{"formula": "MgGeO2F2", "sg": "Cmmm", "xc": "r2SCAN", "theoretical VBM–CBM gap [eV]": 4.26}
{"formula": "cubic tin monophosphide", "xc": "PBEsol", "Allen–Dynes logarithmic average frequency [meV]": 20.6, "λ_L (clean limit) [nm]": 27, "ξ_0 (clean limit) [nm]": 1473, "λ⟨ω²⟩ [meV²]": 242, "thermodynamic critical magnetic field at 0 K [mT]": 6}
{"formula": "In4S5", "sg": "Pm", "xc": "HSE06", "theoretical direct gap E_g^dir [eV]": 2.41, "ρ [g/cm^3]": 3.45, "E_compound − E_competing phases [meV per atom]": 32}
{"formula": "Zr2SnO5", "sg": "P21/c", "xc": "HSE06", "theoretical VBM–CBM gap [eV]": 1.79}
{"formula": "Hg3BeF4", "sg": "I-4", "xc": "HSE06", "theoretical VBM–CBM gap [eV]": 2.65}
{"formula": "cubic perovskite SrNbO3", "sg": "Pm-3m", "xc": "r2SCAN", "ρ [g/cm^3]": 5.76, "E_compound − E_competing phases [meV per atom]": 4, "cohesion energy [eV atom⁻¹]": 6.44, "density of states at the Fermi level [per eV per atom]": 0.24}
{"formula": "SrCu2GeS4", "sg": "I222", "xc": "r2SCAN", "m_h* along the heaviest direction [m_0]": 0.77, "hole DOS mass [m_0]": 0.55, "energy separation to the next band at the valence band maximum [eV]": 1.57, "closest approach in energy of the top valence band to the next lower band around the VBM [eV]": 1.44, "m*_max (electrons and holes, all directions) [m_0]": 0.77}
{"formula": "BaBr2F", "sg": "C2/m", "xc": "an optimally tuned hybrid with spin-orbit coupling", "theoretical VBM–CBM gap [eV]": 4.71}